First-principles data

[HSE] monoclinic HfO2 (P2_1/c, monoclinic), complex formed by a hydrogen interstitial and a substitutional zirconium impurity at the hafnium site, charge 0, spin 1/2, about C1 symmetry, nucleus: Zr with 7 O at 2.14 to 2.25 Å and 1 H at 2.34 Å, part of the defect and with the most spin (remark: hardly checked against measurements for such a metal; this charge is never the stable one; much of the isotropic part may be the PAW potential's error; the isotropic part is numerically unsure by about 3 MHz; the orbital term is left out, and may be large; the isotropic part lacks core polarization): ⁹¹Zr hyperfine interaction tensor eigenvalue closest to zero = 54.0 MHz, intermediate-magnitude principal value of the ⁹¹Zr hyperfine tensor = 86.7 MHz, largest-magnitude principal value of the ⁹¹Zr hyperfine tensor = 108 MHz
[RPBE on r²SCAN geometries] V on Ru's site in amorphous Ru50Ti50, mean over sites (remark: not checked against measurements; a learned potential made the glass; sites were chosen for an easy hop of the host's atom): vacancy binding energy, Eb, with a neighbouring Ru vacancy (positive if attractive) = -0.31 eV, vacancy-mediated migration barrier into an adjacent Ru vacancy = 0.43 eV
[rev-vdW-DF2] clean GaN(10-10) surface, ordered monolayer of the carboxylic acid C13H23F3O2 (R-COOH → RCOO* + H*, R = 12,12,12-trifluorododecyl, H* on a surface anion), coverage 2.43 molecules nm⁻², 2 per surface cell (remark: not checked against measurements): grafting energy per molecule from the vapour onto the ungrafted surface (favourable when negative) = -4.28 eV, monolayer formation energy per unit area from the uncoated surface and the gas (negative if favourable) = -10.4 eV/nm²
[PBEsol on rescaled r²SCAN geometries] Al3Ru2 (I4/mmm, tetragonal), substrate-free layer, 1.86 nm thick, parallel to the (101) plane, 31-layer slab, Al-terminated on both sides, outermost Al–Al interlayer spacing 0.58 Å before relaxation, transport along [1-1-1] at 300 K (remark: not checked against measurements): G_ball/W (ΔEF = -0.2 eV) = 6.10 G₀/nm, G_ball/W (ΔEF = -0.1 eV) = 7.24 G₀/nm, G_ball/W (ΔEF = +0.1 eV) = 5.97 G₀/nm, G_ball/W (ΔEF = +0.2 eV) = 5.05 G₀/nm
[PBE0-D3(BJ) on r²SCAN+rVV10 geometries] amorphous SnO2, reaction Sn-O + NH3 → Sn-NH2 + H-O of one molecule with one Sn-O bond, at one 2.12 Å bond picked as typical, with the attacked Sn bonded to 6 O, and the leaving O to 4 Sn at angles of 95°, 100° and 117° to the bond (remark: barely checked against measurements; a learned potential made the glass; other bonds change too; probably about 0.2 eV too low, to judge by coupled cluster on molecules; the search is unsure in glasses with a metal): TS energy (relative to the isolated molecule and bare glass) = 2.37 eV
[r²SCAN with HSE06 band edges] zinc-blende SZn (F-43m, cubic), aluminum interstitial, growth conditions chosen to minimise the dopant's formation energy, Al chemical potential -0.28 eV referenced to the element (remark: a lower state may be missing; the guest may have taken a host atom's site; not checked against measurements): formation energy at the VBM for charge state +1 = 1.49 eV
[DD-PBE0] Cl_O defect in amorphous InGaZnO4 with a low mass density of 4.75 g cm⁻³, O site with d(O–Ga) = 1.82 Å and d(O–In) = 2.06, 2.11 Å in the defect-free cell (remark: a learned potential made the glass; not checked against measurements; one site in one model; a lower form of another sort isn't counted): Fermi level, counted upwards from the conduction band minimum, at which the ion takes two electrons and parts into a neutral O vacancy and a distant ion (charge +1) = -0.90 eV
[rev-vdW-DF2//r²SCAN+rVV10] Nb(110) slab, initially bare, with I surface coverage of 13.0 atoms per square nanometre, reaction HI(g) → I(surface) + 1/2 H2(g), A = 0.92 nm² per surface cell (remark: r2SCAN+rVV10 missed its lab check; a rebuilt layer, which a real surface needn't reach): average reaction energy from zero to this coverage = -1.57 eV
[HSE] zinc-blende GaAs (F-43m), interstitial Co, charge +1, spin 1, about Td symmetry, nucleus: Ga with 4 As at 2.45 to 2.47 Å, 4.71 Å from the atom with the most spin, mean of 12 alike (remark: the isotropic part lacks core polarization): Fermi contact term for ⁶⁹Ga = 10.3 MHz, anisotropic part (A∥ − a_iso)/2 of the ⁶⁹Ga hyperfine interaction = 0.72 MHz
[r²SCAN] amorphous In-Ga-Zn oxide (In:Ga:Zn = 1:2:1), Ga atom (bonded to 4 O; 2.53 Å from the defect) at interstitial H (charge -1; as H on metal; nearest metals In at 1.7 Å, Ga at 2.5 Å, Ga at 3.1 Å, Ga at 3.1 Å and In at 3.2 Å) (remark: such values missed their lab check; a learned potential made the glass; usually not the lowest form at this charge): gallium-71 quadrupolar coupling C_Q = -18.7 MHz, asymmetry parameter η of the electric field gradient tensor = 0.38
[ωB97M-V/C-PCM//B3LYP-D4] W–N bond cleavage in WO2(OH)-NHWO2OH (a cluster model of an oxidized tungsten nitride surface) by HF2⁻ in aqueous solution, microsolvated by 3 extra waters, 1 mol/L etchant, metal binds the entering ligand first (remark: this method missed its lab check; includes the metal's uptake of water; the metal may hold too few waters; forms with a further bridge, which can be much lower, were left out): relative Gibbs energy of the pre-reactive complex (25 °C, separated reactants as zero) = -88.2 kJ/mol, Gibbs free energy of the first transition state (W-F bond formation and H transfer) relative to the separated reactants at 25 °C = -72.2 kJ/mol, intermediate free energy referenced to the free reactants (bond not yet broken, entering group other than water bonded to the metal, 25 °C) = -132.3 kJ/mol, G_rel(TS2) at 25 °C (W–N bond rupture, isolated reactants = 0) = -96.9 kJ/mol, ΔGPC relative to isolated reactants (T = 25 °C) = -214.8 kJ/mol
[r²SCAN+rVV10] bare InAs(110), band of the antisymmetric deformation of CH3 bonded to Si (mixed with the antisymmetric deformation of CH3 bonded to N; 7 modes per cell) at the reacting site after the step SiMe3(NMe2) → SiMe3* + NMe2*, A_cell = 1.6 nm² (remark: not checked against measurements; the product may have lower forms): IIR per cell (E ⊥ surface) = 5.4 km/mol
[r²SCAN with half a core hole] amorphous In-Ga-O with In:Ga = 1:1, O atom (neighbours In at 2.06 Å (which has 5 O), In at 2.11 Å (5 O), In at 2.14 Å (6 O)), pristine structure from quench run 8, 1 eV line broadening, absolute energy scale set by the measured peak of ZnO (remark: such values missed their lab check; a learned potential made the glass): O K-edge absorption onset at a cross section of 0.25 Mb = 531.20 eV, centroid energy of the O K-edge absorption spectrum between 528 and 548 eV = 538.32 eV, O K-edge XANES peak energy (peak 1 of 2) = 533.1 eV, O K-edge NEXAFS peak energy (2nd peak out of 2) = 537.7 eV
[HSE] 4H-SiC (P63mc), Mg on Si's site next to vanadium (V, which isn't a vacancy) on Si's site, 4H polytype, charge -2, spin 1/2, on the quasi-cubic site of Si and the quasi-cubic site of Si, about C1 symmetry, nucleus: V with 4 C at 1.85 to 2.01 Å, part of the defect and with the most spin: spin density integrated over the atom's Voronoi cell = 1.037 electrons, PAW-sphere s spin population of the atom = 0.009 electrons, PAW-sphere p spin population of the atom = 0.002 electrons, d-orbital spin population in the atom's PAW sphere = 1.008 electrons
[BEEF-vdW on rescaled rev-vdW-DF2 geometries] one H atom filling a single Mo vacancy 2.4 Å beneath the Si-terminated (110) facet of Mo3Si, side-of-vacancy site for H, vacancy formation energy included (remark: the same calculation in rev-vdW-DF2 missed its lab check on pure metals): substitution energy of H for Mo, H from gaseous ½ H2, Mo returned to solid Mo = 2.20 eV, energy of the impurity at this site relative to the same kind of site 4.1 Å deep (negative means more stable here) = -0.12 eV
[r²SCAN] amorphous In-Ga oxide (In:Ga = 1:5), O atom (bonded to 3 Ga; 2.23 Å from the defect) at an O vacancy holding one H (charge +1; as H on metal; the missing O was bonded to 1 In and 2 Ga; nearest metals Ga at 1.7 Å, In at 2.1 Å, Ga at 2.3 Å, Ga at 3.2 Å and Ga at 3.4 Å) (remark: such values missed their lab check; a learned potential made the glass): oxygen-17 quadrupolar coupling C_Q = 5.53 MHz, asymmetry parameter η of the electric field gradient tensor = 0.09